Compound	Case	Functional	Remark	Result
gaseous Mo(CO)2(CNMe)	name: dicarbonyl(methyl isocyanide)molybdenum	CCSD(T)//ωB97X-D3(BJ)	not checked against measurements; a ground state's spin is unsure	IE_ad 6.94 eV
gaseous GeH3Cl	name: chlorogermane	ωB97M-V//ωB97X-D3(BJ)	not checked against measurements	IE_ad 10.97 eV; electron affinity (adiabatic) 0.16 eV; vertical detachment energy of the anion 2.17 eV
gaseous Rh(thf)	name: (tetrahydrofuran)rhodium	ωB97M-V//ωB97X-D3(BJ)	not checked against measurements; a ground state's spin is unsure	IE_ad 5.76 eV
gaseous RhF2(OH)	name: difluoro(hydroxo)rhodium	r²SCAN-D4//ωB97X-D3(BJ)	not checked against measurements; a ground state's spin is unsure	IE_ad 10.33 eV